First-principles data

GeSe2 in the amorphous state, one Xe atom, saddle point at a single cell's diffusion bottleneck, whose center is 2.17 Å from the closest atom of the guest-free glass, closest contact d(Xe–Se) = 3.50 Å by r²SCAN+rVV10 (remark: a learned potential made the glass; the top is approximate, as no saddle converged) → harmonic wavenumber of the guest with the glass held still (highest mode) 90 cm-1, harmonic wavenumber of the guest with the glass held still (2nd highest mode) 60 cm-1
Si(OSiH3)(SiH3)2-H + OH⁻ + N(CH3)4⁺ (aq), Si-H bond cleavage (Si native oxide cluster model), associative mechanism, 3 additional explicit waters, preformed etchant complex at 1 mol/L by r²SCAN-D4/SMD//B3LYP-D4 (remark: this method missed its lab check; in ωB97M-V/SMD it lies below a neighboring minimum, so is no barrier from that side) → Gibbs energy of the third transition state relative to the separated reactants (H transfer, 25 °C) 7.3 kJ/mol